Calculated properties

Task: estimate the r²SCAN result for Y3Ni4Ga2 in C2/m (remark: metallic, and in good metals electrons carry most of the heat).
Answer: bulk over shear modulus 2.88, longitudinal sound speed 4.76 km/s, transverse sound speed 2.32 km/s, mean sound speed 2.61 km/s, Debye temperature 298 K and minimum lattice thermal conductivity 0.77 W/(m K)

Q: What does r²SCAN give for Ni3 Pd1 Zn4 in No. 166 (remark: elastically unstable)?
A: The density is 9.24 g/cm³.

Task: estimate the r²SCAN result for Ni5Cu2Ga2 in C2/m.
Answer: states at the Fermi level 0.64 per eV per atom

Q: What does r²SCAN give for YAg3S3 in R-3?
A: The distance to the next valence band is 0.17 eV.

Task: estimate the r²SCAN result for As2 Ba1 Fe1 Rh1 in No. 119.
Answer: electrons per atom (filled shells, As 4s) 1.7, band centre from the Fermi level (filled shells, As 4s) -11.69 eV, electrons per atom (filled shells, As 4p) 4.0 and band centre from the Fermi level (filled shells, As 4p) -3.79 eV

Q: What does r²SCAN give for Co1 Si1 Ti1 in No. 62?
A: The Curie temperature is 148 K, the mean field temperature is 187 K, the Curie Weiss temperature is 187 K and the magnon bandwidth is 197 meV.

Task: estimate the r2SCAN+U result for Ba2TaVO6 in I4/mmm.
Answer: electron effective mass 0.72 electron masses

Q: What does r2SCAN+U+rVV10 give for Cu2 Fe1 I4 in No. 121?
A: The hole mass (in the ab plane) is 2.2 m_e and the hole mass (along c) is 2.4 m_e.

Task: estimate the r²SCAN result for Ca1 Co2 Ge2 Zn1 in No. 164.
Answer: electrons per atom (filled shells, Co 3d) 8.1, band centre from the Fermi level (filled shells, Co 3d) -1.80 eV, electrons per atom (filled shells, Zn 3d) 9.9, band centre from the Fermi level (filled shells, Zn 3d) -7.69 eV, electrons per atom (filled shells, Ge 4s) 1.6 and band centre from the Fermi level (filled shells, Ge 4s) -9.07 eV

Q: What does r2SCAN+rVV10 give for Ba1 Sn2 Te4 in No. 97?
A: The permittivity at 633 nm (ε1) is 7.4 and the permittivity at 633 nm (ε2) is 12.

Q: What does r2SCAN+rVV10 give for CsAgGa2Cl8 in P-3?
A: The formation energy is -1.52 eV per atom.

Task: estimate the r2SCAN+rVV10 result for Ce3 K3 S8 Zr1 in No. 166.
Answer: magnetic moment 0.07 μB per atom